First-principles data

Compound	Space group	Method	ε1 at 633 nm	Imaginary part of the dielectric function at 633 nm
Sr4Pd2Bi5	No. 10	r2SCAN+rVV10	-0.11	11
Mg3PdCu2	No. 164	r2SCAN	-13	12
Y3Ni3Al	No. 63	r2SCAN	-3.2	17
ordered Mg0.8Zn0.2In	No. 123	r2SCAN	-38	28
FeCoPd4	P4/mmm	r2SCAN	-12	24
Y2CdGe2	No. 127	r2SCAN	13	19
La3Pd4Zn4	No. 12	r2SCAN	-8.6	12
Y3Ru3Zn8	No. 71	r2SCAN	-8.7	21